| compound | symmetry | case | method | remark | result |
|---|---|---|---|---|---|
| β-Ga2O3 (C2/m) with Zr on 4.17% of the Ga sites (1.6×10²¹ cm⁻³) | - | periodic array of neutral dopants, site beside 6 O, at the undoped r2SCAN lattice, site symmetry m, no spin-orbit coupling | LAK on r2SCAN geometries | the same calculation in HSE06 missed its lab check | Fermi energy E$_F$ above the valence-band maximum (VBM) 4.676 eV; shift of the absorption edge to higher energy 1.444 eV; optical effective mass of the conduction electrons 0.492 m_e; Drude plasma frequency 2.11 eV |
| C11b Zr$_2$Pd | - | geometry optimized at the r²SCAN level | DFT (PBEsol) | - | Sharvin conductance per unit area through the (001) plane 0.559 ×10¹⁵ S/m²; Sharvin conductance per unit area through the (100) plane 0.607 ×10¹⁵ S/m²; Sharvin conductance per unit area through the (110) plane 0.592 ×10¹⁵ S/m²; Sharvin conductance per unit area through the (101) plane 0.602 ×10¹⁵ S/m²; Sharvin conductance per unit area through the (111) plane 0.592 ×10¹⁵ S/m² |
| bare Ru(0001) | - | (cyclopentadienyl)tris(dimethylamido)hafnium adsorbed on a full inhibitor layer of trichloro(propyl)silane (bound by Si(nPr)Cl3 → SiC3H7Cl* + 2 Cl*; 1.3 per nm²), 1.57 nm² cell | transition-state theory on optB88-vdW//r2SCAN+rVV10 | not checked against measurements; with estimated vibrations | activation energy for molecular desorption from the Arrhenius equation at 250 °C 2.51 eV; lg(k$_{des}$/s⁻¹), molecular desorption, T = 150 °C -6.1; lg(k$_{des}$/s⁻¹), molecular desorption, T = 250 °C -0.4; lg(k$_{des}$/s⁻¹), molecular desorption, T = 350 °C 3.5 |
| H-capped silicon (100)-(2×1) surface, one H on each atom of the dimers | - | TiBr4 adsorbed, 1.18 nm² supercell | r2SCAN+rVV10 | not checked against measurements | ΔE$_{ads}$ for the molecularly adsorbed state (negative = stable) -0.38 eV |
| gaseous MoF3Cl⁺ | - | doublet, cation of: chlorotrifluoromolybdenum | ωB97X-D3(BJ) | - | highest Hirshfeld-partitioned spin population at a single F center 0.07; Hirshfeld spin density on Cl 0.10 |
| a-InGaZnO$_4$ (cooling rate 3 K/ps) | - | O atom (bonded to 2 In, 1 Ga and 1 Zn; 3.67 Å from the defect) at an O vacancy holding one H (charge -1; as H on metal; the missing O was bonded to 2 In and 1 Zn; nearest metals In at 1.8 Å, In at 1.8 Å, Zn at 2.0 Å, Ga at 3.0 Å and Ga at 3.4 Å) | LAK on r2SCAN geometries | such values missed their lab check; a learned potential made the glass; metals trap two of the electrons, and in HSE06 such forms are almost never as stable as charge +1 | ¹⁷O C_Q 2.77 MHz |
| Au3Zn | Cmce | r2SCAN structure, axes c < b < a | PBEsol + Boltzmann transport with a constant relaxation time | the same calculation in r2SCAN missed its lab check on Hall coefficients for a constant mean free path | weak-field ordinary Hall coefficient at 295 K with the magnetic field along the a axis 0.828 ×10⁻¹⁰ m³/C; 295 K ordinary Hall coeff. (low field, B along b, − for electrons, + for holes) 5.32 ×10⁻¹⁰ m³/C; low-field ordinary R$_H$ (295 K, H ∥ c) 4.32 ×10⁻¹⁰ m³/C; ordinary Hall coefficient R$_0$ in the weak-field limit at 295 K, averaged over directions (negative for electron-like carriers) 3.49 ×10⁻¹⁰ m³/C |
| wurtzite gallium nitride | P6$_3$mc | Mn–vacancy defect pair (Mn$_{\mathrm{Ga}}$–V$_{\mathrm{Ga}}$), spin magnetic moments of 1 and 2 μB in charge states +2 and +1, respectively | HISS + one-dimensional multiphonon theory with HSE06 coupling | the spin is unsure; may be a broken-symmetry spin state; such values missed their lab check badly, and real capture can be far faster | hole capture cross-section σ$_p$ at 300 K via direct multiphonon emission, defect charge q = +1 before capture 1.2e-17 cm² |
| amorphous indium zinc oxide with an atomic In:Zn ratio of 1:3 | - | In atom (neighbours O at 2.07, 2.22, 2.27, 2.27 and 2.37 Å; H at 1.73 Å; nearest metal Zn at 2.90 Å; 1.73 Å from the defect) at an O vacancy holding one H (charge -1; as H on metal; the missing O was bonded to 3 In and 1 Zn; nearest metals In at 1.7 Å, Zn at 2.0 Å, Zn at 2.2 Å, Zn at 2.7 Å and Zn at 3.0 Å) | DFT (r2SCAN) | such values missed their lab check, which had only other elements; a learned potential made the glass; it may ionize in a larger cell; metals trap two of the electrons, and in HSE06 such forms are almost never as stable as charge +1 | quadrupole coupling constant C_Q of ¹¹⁵In -421 MHz; η (EFG) 0.07 |
| zinc blende Si$_{0.5}$Ge$_{0.5}$ | - | vanadium interstitial, ordered alloy, total magnetic moment 3 μB for q = +2 and 4 μB for q = +1 | HISS | - | mass-weighted structural difference ΔQ = (Σ m$_i$ ΔR_i²)^½ between charge states +2 and +1 0.57 amu^½ Å; largest atomic displacement between the +2 and +1 charge states 0.02 angstrom |
| MoPt$_2$ | Immm | single-crystalline, (101) top surface, I ∥ [010], specularity parameter p = 0 at all surfaces | PBEsol + a Boltzmann size-effect model | not checked against measurements; its bulk resistivity comes from a calculation that missed its lab check; the lattice has imaginary phonons at 295 K in one or more functionals | electrical resistivity at T = 295 K for a square cross-section interconnect line with 5 nm width 42.1 μΩ cm; electrical resistivity at T = 295 K for a square cross-section interconnect line with 10 nm width 29.5 μΩ cm; electrical resistivity at T = 295 K for a square cross-section interconnect line with 20 nm width 23.2 μΩ cm |
| unimolecular gas-phase decomposition of Co(CO)$_3$(NO) to Co(CO)$_2$(NO) + CO | - | - | ωB97M-V//ωB97X-D3(BJ) | not checked against measurements; spin-contaminated | dissociation energy at 0 K 1.20 eV |